Relaxed structures from a DFT study of Al on Hf's site near the interface of amorphous HfO2 on amorphous SiO2

They can include metastable forms and reference structures, such as a clean host or a free molecule. Learned potentials proposed many of the starting structures, and made any amorphous part.

A periodic cell (AlHf39O150Si35, charge -1), relaxed in HSE06:
225
Lattice="11 0 0 0 11 0 0 0 24.3671" pbc="T T T"
O 6.965 3.62 0.039
Al 3.422 0.365 0.203
Si 7.988 2.364 0.182
Hf 7.84 7.368 0.181
O 1.174 3.365 0.548
O 0.795 8.851 0.562
Hf 4.197 7.491 0.905
O 7.068 1.231 0.97
O 1.873 0.346 1.13
O 9.29 2.834 1.063
Hf 10.571 4.711 1.132
O 6.092 7.997 1.243
O 8.909 8.642 1.421
Hf 0.04 10.54 1.38
O 8.638 5.816 1.473
Hf 7.374 10.117 1.563
O 4.073 0.916 1.831
O 9.134 0.128 1.977
Hf 2.325 2.199 2.045
O 3.2 8.96 2.135
O 0.623 5.911 2.304
O 3.378 6.504 2.481
O 4.215 3.345 2.586
Hf 5.702 1.93 2.743
O 0.246 1.414 2.801
O 5.826 10.764 2.91
O 7.413 3.015 2.975
O 0.225 9.174 2.975
Hf 9.292 1.897 3.061
O 9.845 4.138 3.209
Hf 7.928 4.972 3.214
Hf 1.736 7.698 3.222
O 1.58 3.498 3.415
Hf 9.399 8.319 3.397
O 7.587 9.176 3.385
Hf 3.702 10.417 3.385
Hf 4.042 5.063 3.726
O 6.013 5.502 3.653
O 2.591 1.025 3.86
O 8.189 0.621 4.322
Hf 0.425 5.026 4.312
O 8.364 6.692 4.325
O 10.934 7.129 4.407
O 5.451 1.641 4.687
O 2.225 5.97 4.654
O 2.637 8.75 4.655
Hf 6.627 10.149 4.852
Hf 1.18 1.991 4.957
O 10.043 2.312 5.109
O 4.625 10.144 5.134
O 9.367 9.111 5.323
O 3.903 3.85 5.372
O 7.682 4.435 5.451
O 6.15 8.21 5.464
O 0.322 0.182 5.617
O 4.528 6.278 5.59
Hf 6.597 6.268 5.655
O 1.283 3.861 5.825
Hf 9.234 0.327 6.022
O 10.213 5.299 6.005
Hf 4.118 8.359 6.14
Hf 9.866 7.308 6.197
Hf 4.489 2.17 6.358
Hf 9.133 3.608 6.535
O 2.459 1.615 6.597
Hf 2.765 5.133 6.601
O 7.338 10.648 6.676
O 8.425 1.819 7.119
O 8.082 6.791 7.062
Hf 0.879 10.069 7.131
O 0.484 8.034 7.152
O 2.807 9.681 7.387
O 4.925 0.521 7.536
O 3.192 6.988 7.483
O 5.95 2.849 7.616
O 9.876 10.319 7.72
O 5.101 8.722 7.912
O 0.056 3.017 8.028
O 3.447 3.65 7.965
O 1.272 5.503 8.044
O 5.848 5.738 8.119
Hf 6.819 0.951 8.217
O 8.858 4.246 8.438
Hf 1.865 2.207 8.493
O 0.954 0.403 8.638
Hf 1.696 7.413 8.802
Hf 7.816 5.997 8.934
Hf 4.058 10.305 8.959
Hf 10.853 4.605 9.237
Hf 5.147 3.978 9.25
O 9.802 6.457 9.311
Hf 4.929 7.334 9.336
O 3.362 1.241 9.516
O 8.466 1.078 9.625
O 0.443 8.913 9.63
O 6.14 10.418 9.586
O 3.216 8.456 9.69
Hf 10.166 10.742 9.692
O 6.961 7.553 9.823
O 3.837 5.748 9.948
O 5.997 2.166 10.067
O 6.936 4.568 10.181
O 1.424 3.522 10.286
O 1.106 6.261 10.512
Hf 8.008 2.846 10.584
O 9.089 9.241 10.641
O 9.865 3.656 10.882
Hf 10.431 7.643 10.922
O 4.026 3.605 11.024
Hf 7.087 9.322 10.981
O 10.888 0.894 11.075
O 5.16 8.307 11.303
O 3.929 10.553 11.274
Hf 4.231 1.637 11.393
Hf 2.623 5.039 11.437
Hf 0.309 2.587 11.879
O 9.02 6.617 11.97
Si 4.213 9.275 12.214
O 7.356 10.84 12.178
O 2.401 1.858 12.351
O 7.889 2.375 12.447
O 0.375 7.922 12.604
O 5.462 1.53 12.916
O 1.025 4.325 12.976
O 3.503 5.877 13.001
O 7.289 8.187 13.006
O 2.962 8.672 13.038
Si 7.02 1.141 13.056
Si 8.429 7.053 13.377
O 5.233 9.713 13.43
Si 1.861 1.401 13.842
O 0.336 1.877 13.759
O 1.984 10.83 14.007
Si 0.082 7.617 14.146
O 7.738 5.871 14.225
Si 6.184 8.643 14.161
O 9.648 4.146 14.299
Si 0.244 4.558 14.42
Si 4.334 6.022 14.366
O 5.374 7.284 14.416
O 9.483 7.817 14.351
Si 2.341 9.333 14.396
O 7.457 0.874 14.59
O 5.077 4.596 14.607
O 0.427 6.138 14.646
O 2.795 2.136 14.913
O 1.018 8.626 14.976
Si 8.416 4.751 15.184
O 7.059 9.35 15.324
O 3.424 9.321 15.593
O 3.47 6.277 15.729
O 7.22 3.804 15.77
O 0.726 3.888 15.807
Si 7.656 10.823 15.774
Si 5.602 3.904 15.979
O 4.933 2.457 16.295
O 9.191 10.898 16.312
Si 3.385 1.995 16.405
O 9.145 5.423 16.454
O 0.281 1.464 16.85
O 3.084 0.515 16.944
O 6.786 0.254 17.054
Si 0.885 2.967 17.116
Si 3.347 9.941 17.083
O 5.063 4.83 17.214
Si 4.186 6.205 17.188
O 2.485 2.926 17.38
O 5.279 7.367 17.444
Si 9.997 0.69 17.484
O 4.73 9.846 17.831
Si 8.905 5.735 18.012
O 2.327 9.065 17.973
O 9.135 1.853 18.242
O 7.556 6.532 18.184
Si 6.16 10.371 18.231
O 3.064 6.47 18.319
O 0.149 3.502 18.462
O 10.129 6.61 18.554
Si 6.406 7.526 18.596
O 7.007 9.031 18.553
O 10.403 10.658 18.658
O 8.707 4.366 18.829
Si 2.564 7.854 19.04
Si 9.69 3.129 19.085
O 6.013 0.283 19.525
O 1.195 7.536 19.754
Si 10.639 7.267 19.932
O 5.867 7.129 20.065
O 3.606 8.355 20.177
O 9.899 8.668 20.247
Si 9.931 10.271 20.166
O 8.444 10.807 20.487
Si 7.034 0.542 20.729
O 9.703 2.878 20.696
O 7.233 2.13 20.796
Si 4.695 7.582 21.097
O 10.368 6.247 21.156
O 10.955 10.951 21.213
Si 8.384 2.864 21.649
O 3.957 6.306 21.743
O 7.835 4.326 22.034
O 6.315 0.053 22.066
O 5.377 8.569 22.185
O 1.125 1.892 22.599
O 5.192 4.179 22.553
O 0.786 7.781 22.591
Si 0.562 0.349 22.657
O 2.551 4.204 22.707
Si 10.508 6.773 22.695
Si 3.902 5.129 22.864
O 1.847 10.316 22.941
O 8.552 2.039 23.049
Si 5.875 9.859 23.033
Si 6.648 4.582 23.121
O 9.178 7.535 23.136
Si 1.976 2.929 23.512
O 6.691 6.102 23.561
Si 1.621 8.763 23.564
O 10.717 5.545 23.748
O 3.091 8.217 23.816
O 10.56 0.141 23.879
O 7.188 9.468 23.933
O 4.733 10.409 24.017
O 3.194 2.093 24.191
O 4.02 5.719 24.346

A periodic cell (AlHf39O150Si35, net moment 1 μB), relaxed in HSE06:
225
Lattice="11 0 0 0 11 0 0 0 24.3671" pbc="T T T"
O 6.939 3.614 0.049
Al 3.471 0.402 0.227
Si 7.967 2.365 0.185
Hf 7.818 7.359 0.199
O 0.742 8.819 0.424
O 1.159 3.354 0.556
Hf 4.193 7.484 0.908
O 7.045 1.229 0.97
O 1.875 0.304 1.055
O 9.27 2.84 1.065
Hf 10.556 4.703 1.133
O 6.075 7.99 1.264
O 8.931 8.668 1.389
Hf 10.992 10.637 1.42
O 8.641 5.844 1.506
Hf 7.36 10.123 1.56
O 4.059 0.91 1.856
O 9.104 0.161 1.977
Hf 2.298 2.173 2.05
O 3.139 8.945 2.098
O 0.646 5.876 2.292
O 3.419 6.503 2.496
O 4.203 3.337 2.604
O 0.224 1.377 2.695
Hf 5.695 1.929 2.764
O 0.276 9.129 2.834
O 5.819 10.749 2.91
O 7.41 3.019 2.992
Hf 9.27 1.928 3.083
O 9.848 4.131 3.205
Hf 7.935 4.986 3.262
Hf 1.775 7.647 3.26
O 1.549 3.437 3.436
Hf 9.412 8.299 3.368
O 7.604 9.166 3.368
Hf 3.688 10.382 3.398
O 6.031 5.503 3.697
O 2.548 0.973 3.848
Hf 4.073 5.054 3.75
O 8.19 0.628 4.32
Hf 0.436 5.004 4.314
O 8.403 6.704 4.341
O 10.967 7.134 4.381
O 2.24 5.951 4.644
O 2.666 8.75 4.646
O 5.441 1.64 4.695
Hf 6.639 10.127 4.852
Hf 1.214 1.982 5.014
O 10.08 2.305 5.093
O 4.639 10.134 5.134
O 9.41 9.124 5.272
O 3.909 3.843 5.38
O 7.72 4.447 5.469
O 6.166 8.192 5.475
O 0.342 0.173 5.637
O 4.527 6.272 5.613
Hf 6.597 6.249 5.737
O 1.301 3.867 5.838
Hf 9.248 0.315 6.018
O 10.234 5.308 5.993
Hf 9.88 7.314 6.177
Hf 4.136 8.36 6.164
Hf 4.509 2.175 6.387
O 2.478 1.62 6.619
Hf 9.178 3.602 6.565
Hf 2.781 5.133 6.622
O 7.351 10.642 6.667
O 8.446 1.816 7.109
O 8.118 6.82 7.076
O 0.497 8.031 7.14
Hf 0.881 10.066 7.17
O 2.817 9.689 7.395
O 4.943 0.52 7.541
O 3.199 6.994 7.491
O 5.976 2.852 7.623
O 9.869 10.316 7.722
O 5.116 8.727 7.918
O 0.058 3.033 8.012
O 3.467 3.652 7.97
O 1.287 5.502 8.052
O 5.892 5.755 8.071
Hf 6.837 0.95 8.222
O 8.871 4.262 8.44
Hf 1.869 2.219 8.524
O 0.943 0.428 8.651
Hf 1.702 7.416 8.809
Hf 7.842 6.019 8.948
Hf 4.075 10.309 8.973
Hf 5.165 3.981 9.264
Hf 10.863 4.614 9.251
O 9.828 6.465 9.318
Hf 4.942 7.339 9.348
O 3.37 1.242 9.515
O 8.475 1.097 9.626
O 0.453 8.926 9.61
O 6.155 10.425 9.591
O 3.228 8.455 9.691
Hf 10.158 10.764 9.702
O 6.97 7.564 9.829
O 3.874 5.74 9.945
O 6.005 2.176 10.071
O 6.944 4.587 10.178
O 1.427 3.519 10.284
O 1.128 6.268 10.518
Hf 8.007 2.858 10.6
O 9.099 9.255 10.647
O 9.869 3.663 10.885
Hf 10.444 7.662 10.928
O 4.029 3.605 11.023
Hf 7.096 9.329 11
O 10.886 0.9 11.089
O 5.165 8.312 11.302
O 3.935 10.554 11.271
Hf 4.224 1.638 11.407
Hf 2.635 5.044 11.45
Hf 0.307 2.593 11.898
O 9.021 6.634 11.951
Si 4.216 9.276 12.217
O 7.365 10.857 12.18
O 2.398 1.862 12.355
O 7.886 2.39 12.46
O 0.38 7.928 12.608
O 5.459 1.537 12.917
O 1.042 4.33 12.978
O 3.518 5.885 13.001
O 7.293 8.194 13.007
O 2.964 8.675 13.038
Si 7.018 1.151 13.066
Si 8.431 7.052 13.368
O 5.241 9.717 13.427
O 0.338 1.884 13.771
Si 1.862 1.404 13.852
O 1.984 10.833 14.001
O 7.739 5.859 14.198
Si 0.084 7.62 14.151
Si 6.189 8.648 14.168
O 9.661 4.151 14.292
O 9.483 7.807 14.347
Si 0.256 4.564 14.427
Si 4.343 6.025 14.373
O 5.383 7.287 14.422
Si 2.337 9.336 14.395
O 7.439 0.885 14.599
O 5.081 4.596 14.609
O 0.442 6.143 14.646
O 2.799 2.139 14.917
O 1.013 8.635 14.978
Si 8.419 4.749 15.171
O 7.061 9.356 15.328
O 3.419 9.323 15.591
O 3.475 6.28 15.732
O 7.226 3.804 15.764
O 0.73 3.895 15.815
Si 7.652 10.832 15.779
Si 5.608 3.903 15.98
O 4.939 2.455 16.297
O 9.191 10.918 16.296
Si 3.39 1.998 16.411
O 9.141 5.436 16.437
O 3.083 0.517 16.948
O 0.285 1.471 16.856
O 6.792 0.254 17.068
Si 0.892 2.972 17.125
Si 3.34 9.943 17.08
O 5.069 4.828 17.216
Si 4.189 6.201 17.192
O 2.492 2.931 17.386
Si 9.993 0.702 17.474
O 5.283 7.361 17.453
O 4.726 9.836 17.82
Si 8.915 5.747 17.995
O 2.32 9.068 17.975
O 9.136 1.861 18.246
O 7.577 6.554 18.193
Si 6.146 10.375 18.236
O 3.063 6.472 18.321
O 0.157 3.504 18.474
O 10.151 6.621 18.525
Si 6.409 7.528 18.602
O 6.992 9.039 18.579
O 10.375 10.647 18.638
O 8.72 4.383 18.822
Si 2.563 7.857 19.036
Si 9.691 3.139 19.086
O 5.972 0.294 19.525
O 1.201 7.545 19.779
Si 10.639 7.274 19.908
O 5.87 7.116 20.071
Si 9.888 10.272 20.138
O 3.605 8.356 20.18
O 9.895 8.669 20.247
O 8.4 10.792 20.465
Si 7 0.542 20.722
O 9.683 2.889 20.7
O 7.21 2.127 20.813
O 10.354 6.236 21.124
Si 4.692 7.569 21.088
O 10.886 10.995 21.188
Si 8.366 2.865 21.652
O 3.932 6.302 21.735
O 6.293 0.041 22.065
O 7.817 4.326 22.051
O 5.356 8.544 22.203
Si 0.527 0.349 22.616
O 1.102 1.882 22.624
O 5.169 4.178 22.562
O 0.682 7.811 22.582
O 2.526 4.201 22.708
Si 10.433 6.733 22.666
O 1.819 10.299 22.799
Si 3.877 5.127 22.855
Si 5.863 9.844 23.028
O 8.544 2.038 23.057
Si 6.625 4.577 23.132
O 9.115 7.499 23.111
Si 1.658 8.781 23.389
Si 1.963 2.926 23.521
O 6.66 6.093 23.596
O 10.693 5.54 23.737
O 3.054 8.21 23.798
O 10.565 0.057 23.864
O 7.168 9.457 23.941
O 4.713 10.383 24.018
O 3.198 2.11 24.2
O 3.98 5.738 24.334

A periodic cell (AlHf39O150Si35, charge +1), relaxed in HSE06:
225
Lattice="11 0 0 0 11 0 0 0 24.3671" pbc="T T T"
Al 3.548 0.282 0.245
Si 7.943 2.395 0.281
O 6.85 3.623 0.309
Hf 7.895 7.28 0.354
O 1.238 3.218 0.504
O 1.122 8.562 0.774
Hf 4.468 7.667 0.933
O 1.942 0.268 1.037
O 7.075 1.187 0.99
O 9.301 2.79 1.099
Hf 10.605 4.57 1.122
O 9.006 8.599 1.407
Hf 0.113 10.504 1.444
O 8.701 5.751 1.513
O 6.259 8.136 1.492
Hf 7.428 10.094 1.589
O 4.15 0.889 1.814
O 3.46 9.022 1.929
O 9.199 0.092 1.968
Hf 2.364 2.114 2.047
O 0.735 5.819 2.186
O 3.628 6.488 2.265
O 4.257 3.336 2.562
O 0.307 1.298 2.689
Hf 5.754 1.929 2.767
O 5.897 10.75 2.933
O 7.498 2.961 3.029
Hf 1.763 7.631 3.005
O 0.313 9.175 2.986
Hf 9.361 1.846 3.096
O 9.943 4.084 3.192
Hf 8.022 4.92 3.345
O 1.587 3.382 3.389
Hf 9.476 8.316 3.435
O 7.702 9.203 3.415
Hf 3.787 10.367 3.42
Hf 4.156 5.075 3.698
O 6.122 5.502 3.685
O 2.632 0.954 3.838
O 8.272 0.595 4.337
Hf 0.534 4.989 4.26
O 0.065 7.093 4.305
O 8.489 6.699 4.351
O 2.829 8.672 4.392
O 2.348 5.938 4.457
O 5.499 1.631 4.689
Hf 6.692 10.136 4.886
Hf 1.281 1.952 5.009
O 10.157 2.268 5.096
O 4.686 10.149 5.168
O 3.992 3.848 5.32
O 9.498 9.093 5.332
O 7.804 4.445 5.467
O 6.211 8.185 5.454
O 4.58 6.263 5.579
O 0.415 0.155 5.685
O 1.395 3.874 5.781
Hf 6.652 6.252 5.753
O 10.322 5.275 5.941
Hf 9.315 0.306 6.046
Hf 4.164 8.347 6.113
Hf 9.961 7.258 6.169
Hf 4.566 2.195 6.376
O 2.539 1.644 6.611
Hf 9.277 3.582 6.582
Hf 2.853 5.124 6.579
O 7.409 10.641 6.684
O 8.496 1.819 7.107
O 8.192 6.818 7.066
O 0.557 8.002 7.128
Hf 0.901 10.041 7.236
O 2.856 9.704 7.324
O 3.2 7.003 7.409
O 5 0.535 7.52
O 6.031 2.869 7.607
O 9.895 10.333 7.759
O 3.531 3.675 7.925
O 5.145 8.715 7.876
O 0.094 3.048 7.964
O 1.349 5.471 8.029
O 5.953 5.781 8.037
Hf 6.881 0.967 8.229
O 8.921 4.281 8.429
Hf 1.911 2.23 8.512
O 0.986 0.451 8.677
Hf 1.753 7.384 8.789
Hf 7.895 6.041 8.946
Hf 4.115 10.318 8.927
Hf 5.215 3.992 9.241
Hf 10.907 4.622 9.241
O 9.887 6.479 9.29
Hf 4.991 7.362 9.339
O 3.423 1.262 9.481
O 8.519 1.121 9.633
O 3.268 8.465 9.639
O 0.505 8.926 9.567
O 6.178 10.428 9.572
Hf 10.183 10.797 9.731
O 7.011 7.588 9.817
O 3.896 5.764 9.899
O 6.053 2.193 10.048
O 6.98 4.614 10.16
O 1.458 3.511 10.267
O 1.158 6.251 10.494
Hf 8.037 2.884 10.601
O 9.142 9.276 10.654
O 9.905 3.678 10.87
Hf 10.488 7.681 10.905
O 4.065 3.619 10.981
Hf 7.129 9.348 10.997
O 10.925 0.908 11.122
O 5.184 8.341 11.293
O 3.939 10.57 11.252
Hf 4.228 1.651 11.395
Hf 2.667 5.051 11.416
Hf 0.331 2.614 11.913
O 9.037 6.669 11.905
O 7.386 10.901 12.143
Si 4.239 9.31 12.216
O 2.43 1.907 12.38
O 7.898 2.431 12.459
O 0.434 7.91 12.582
O 5.471 1.565 12.892
O 3.534 5.935 12.936
Si 7.03 1.183 13.043
O 1.05 4.342 12.997
O 7.317 8.23 12.988
O 3.007 8.721 13.079
Si 8.455 7.08 13.328
O 5.275 9.758 13.413
O 0.347 1.888 13.777
Si 1.884 1.456 13.881
O 7.736 5.89 14.142
Si 0.12 7.636 14.13
O 2.068 10.893 14.051
O 9.641 4.172 14.243
Si 6.208 8.673 14.15
Si 4.326 6.077 14.325
O 9.514 7.829 14.301
Si 0.236 4.584 14.434
O 5.389 7.318 14.39
Si 2.38 9.383 14.437
O 7.444 0.908 14.573
O 5.03 4.639 14.592
O 0.451 6.162 14.654
O 2.752 2.252 14.962
O 1.032 8.673 14.954
Si 8.392 4.77 15.117
O 7.066 9.372 15.324
O 7.175 3.868 15.746
O 3.415 6.361 15.652
O 3.418 9.375 15.681
Si 7.555 10.879 15.784
O 0.631 3.919 15.855
Si 5.556 3.994 15.986
O 9.033 0.002 16.436
O 4.845 2.587 16.387
O 9.146 5.45 16.37
Si 3.3 2.103 16.471
O 6.535 0.309 16.951
O 3.008 0.6 16.961
O 0.133 1.543 16.976
Si 4.113 6.329 17.118
Si 0.757 3.043 17.201
O 5.04 4.989 17.184
Si 3.262 10.032 17.154
O 5.168 7.537 17.352
O 2.36 2.987 17.463
Si 9.848 0.776 17.602
Si 8.833 5.832 17.891
O 7.524 6.718 17.923
O 2.201 9.154 18.012
O 4.565 9.969 18.056
Si 6.046 10.492 18.232
O 2.978 6.566 18.253
O 8.995 1.921 18.413
Si 6.361 7.648 18.434
O 10.986 3.608 18.533
O 10.066 6.664 18.492
O 6.93 9.161 18.506
O 8.527 4.502 18.747
O 10.237 10.682 18.725
Si 2.455 7.91 19.025
Si 9.499 3.287 19.141
O 6.067 0.437 19.507
O 1.103 7.575 19.797
O 5.857 7.151 19.898
Si 10.537 7.271 19.898
O 3.527 8.332 20.186
Si 9.814 10.241 20.218
O 9.739 8.63 20.274
O 8.399 10.882 20.677
Si 6.959 0.591 20.814
O 9.389 3.194 20.778
Si 4.691 7.52 20.942
O 7.009 2.186 21.016
O 10.267 6.167 21.064
O 10.955 10.786 21.221
O 3.986 6.127 21.464
Si 8.114 3.066 21.774
O 6.147 10.948 22.052
O 5.38 8.369 22.154
O 7.402 4.457 22.284
O 1.16 1.598 22.64
O 2.367 4.066 22.593
Si 10.316 6.488 22.648
Si 0.589 0.059 22.663
Si 3.566 5.152 22.651
O 0.589 7.508 22.757
O 1.813 9.915 22.901
Si 5.864 9.69 22.99
O 8.46 2.217 23.124
O 4.831 4.296 23.128
O 8.955 7.194 23.108
Si 1.988 2.717 23.466
Si 6.355 4.657 23.523
O 3.103 7.689 23.526
O 10.556 5.234 23.646
Si 1.517 8.467 23.607
O 3.101 6.287 23.903
O 7.159 9.371 23.924
O 10.602 10.784 23.886
O 4.624 10.035 24.009
O 3.298 1.964 24.054
O 6.242 6.154 24.134

A periodic cell (AlHf39O150Si35, net moment 1 μB), relaxed in HSE06:
225
Lattice="11 0 0 0 11 0 0 0 24.3671" pbc="T T T"
Al 3.515 0.362 0.238
Si 7.986 2.341 0.229
O 6.912 3.568 0.173
Hf 7.867 7.309 0.26
O 1.215 3.294 0.529
O 0.899 8.759 0.62
Hf 4.29 7.639 0.938
O 1.915 0.334 1.049
O 7.092 1.176 0.991
O 9.31 2.79 1.081
Hf 10.594 4.633 1.133
O 6.16 8.081 1.355
O 8.948 8.601 1.418
Hf 0.091 10.521 1.391
O 8.678 5.773 1.5
Hf 7.398 10.081 1.578
O 4.118 0.913 1.835
O 9.18 0.079 1.992
Hf 2.345 2.164 2.046
O 3.282 9.01 2.022
O 0.687 5.866 2.251
O 3.517 6.53 2.412
O 4.251 3.353 2.573
O 0.29 1.352 2.754
Hf 5.738 1.93 2.764
O 5.857 10.748 2.932
O 7.467 2.983 3.004
O 0.284 9.165 2.974
Hf 9.334 1.852 3.077
Hf 1.756 7.657 3.145
O 9.904 4.102 3.203
Hf 7.987 4.942 3.284
O 1.59 3.442 3.405
Hf 9.447 8.321 3.413
O 7.639 9.169 3.402
Hf 3.749 10.392 3.424
Hf 4.108 5.073 3.723
O 6.078 5.497 3.679
O 2.618 0.987 3.852
O 8.227 0.599 4.333
Hf 0.479 5.004 4.291
O 8.44 6.693 4.346
O 0.007 7.114 4.366
O 2.758 8.716 4.526
O 2.287 5.955 4.572
O 5.472 1.646 4.69
Hf 6.669 10.13 4.874
Hf 1.229 1.966 4.982
O 10.101 2.28 5.105
O 4.667 10.152 5.17
O 3.944 3.85 5.349
O 9.43 9.105 5.327
O 7.754 4.437 5.462
O 6.184 8.19 5.467
O 4.56 6.266 5.592
O 0.371 0.162 5.659
Hf 6.631 6.251 5.711
O 1.337 3.862 5.806
Hf 9.275 0.313 6.037
O 10.271 5.288 5.979
Hf 4.151 8.352 6.137
Hf 9.912 7.284 6.182
Hf 4.525 2.184 6.373
O 2.496 1.629 6.606
Hf 9.213 3.59 6.565
Hf 2.806 5.13 6.592
O 7.373 10.642 6.686
O 8.46 1.818 7.116
O 8.139 6.805 7.069
O 0.52 8.019 7.141
Hf 0.886 10.058 7.199
O 3.197 6.997 7.449
O 2.831 9.694 7.359
O 4.962 0.531 7.533
O 5.989 2.862 7.613
O 9.88 10.326 7.746
O 3.487 3.663 7.946
O 5.126 8.722 7.902
O 0.068 3.037 7.993
O 1.31 5.488 8.038
O 5.901 5.762 8.079
Hf 6.849 0.96 8.225
O 8.885 4.265 8.437
Hf 1.884 2.224 8.502
O 0.962 0.436 8.667
Hf 1.723 7.4 8.798
Hf 7.854 6.021 8.945
Hf 4.086 10.314 8.947
Hf 5.179 3.988 9.247
Hf 10.876 4.616 9.241
O 9.843 6.47 9.303
Hf 4.96 7.349 9.343
O 3.387 1.254 9.496
O 8.489 1.103 9.633
O 0.471 8.923 9.598
O 6.159 10.427 9.585
O 3.24 8.461 9.667
Hf 10.168 10.775 9.718
O 6.985 7.573 9.825
O 3.864 5.757 9.925
O 6.021 2.183 10.059
O 6.954 4.595 10.175
O 1.436 3.517 10.274
O 1.13 6.258 10.504
Hf 8.017 2.869 10.596
O 9.113 9.262 10.653
O 9.881 3.671 10.878
Hf 10.456 7.665 10.915
O 4.04 3.615 11.002
Hf 7.106 9.338 10.995
O 10.896 0.901 11.11
O 5.17 8.326 11.299
O 3.931 10.563 11.258
Hf 4.223 1.647 11.391
Hf 2.641 5.047 11.43
Hf 0.316 2.604 11.897
O 9.02 6.651 11.938
Si 4.221 9.294 12.212
O 7.368 10.876 12.166
O 2.409 1.883 12.361
O 7.886 2.409 12.456
O 0.401 7.913 12.595
O 5.457 1.551 12.901
O 1.038 4.337 12.984
O 3.517 5.907 12.97
O 7.299 8.217 13.005
O 2.976 8.698 13.05
Si 7.016 1.167 13.052
Si 8.437 7.072 13.356
O 5.246 9.74 13.42
O 0.34 1.891 13.77
Si 1.869 1.43 13.858
O 2.016 10.862 14.022
Si 0.097 7.625 14.14
O 7.734 5.883 14.186
Si 6.188 8.666 14.16
O 9.644 4.162 14.267
Si 4.329 6.051 14.347
O 9.495 7.824 14.33
Si 0.24 4.571 14.426
O 5.377 7.306 14.402
Si 2.353 9.359 14.408
O 7.429 0.903 14.586
O 5.058 4.621 14.599
O 0.439 6.149 14.652
O 2.777 2.194 14.93
O 1.02 8.651 14.964
Si 8.405 4.763 15.151
O 7.047 9.374 15.331
O 3.417 9.347 15.625
O 3.443 6.316 15.694
O 7.2 3.837 15.759
O 0.679 3.899 15.828
Si 7.599 10.863 15.784
Si 5.582 3.949 15.982
O 4.894 2.518 16.333
Si 3.347 2.048 16.43
O 9.151 5.435 16.412
O 9.116 10.961 16.353
O 3.047 0.557 16.943
O 0.215 1.498 16.915
O 6.675 0.301 17.024
Si 3.3 9.985 17.106
Si 0.828 3.001 17.156
O 5.051 4.904 17.201
Si 4.154 6.266 17.155
O 2.43 2.956 17.414
O 5.235 7.445 17.39
Si 9.921 0.732 17.534
O 4.649 9.896 17.919
Si 8.882 5.789 17.952
O 2.259 9.113 17.985
O 7.553 6.633 18.056
Si 6.096 10.437 18.237
O 9.071 1.891 18.319
O 3.028 6.526 18.287
O 0.079 3.553 18.495
O 10.112 6.649 18.512
Si 6.39 7.592 18.513
O 6.969 9.104 18.529
O 10.292 10.653 18.676
O 8.633 4.441 18.797
Si 2.514 7.891 19.03
Si 9.607 3.207 19.112
O 5.989 0.353 19.532
O 1.158 7.562 19.781
Si 10.597 7.27 19.912
O 5.867 7.148 19.979
O 3.575 8.365 20.171
Si 9.842 10.257 20.181
O 9.832 8.649 20.276
O 8.372 10.81 20.558
O 9.568 3.02 20.736
Si 6.967 0.561 20.775
O 7.132 2.152 20.9
Si 4.693 7.558 21.013
O 10.313 6.188 21.089
O 10.887 10.937 21.202
O 3.963 6.215 21.566
Si 8.271 2.943 21.71
O 6.207 0.015 22.081
O 7.652 4.373 22.168
O 5.383 8.467 22.173
Si 0.537 0.234 22.642
O 1.147 1.758 22.615
O 2.457 4.137 22.63
Si 3.735 5.144 22.745
Si 10.418 6.596 22.658
O 0.709 7.59 22.658
O 5.038 4.191 22.814
O 1.76 10.114 22.842
Si 5.868 9.769 23.021
O 8.523 2.089 23.081
O 9.078 7.34 23.114
Si 6.52 4.58 23.324
Si 1.987 2.832 23.484
Si 1.545 8.63 23.539
O 10.63 5.355 23.687
O 3.094 8.062 23.672
O 10.555 0.015 23.881
O 6.468 6.073 23.879
O 7.184 9.417 23.921
O 4.67 10.202 24.038
O 3.267 2.058 24.122
O 3.593 5.994 24.152
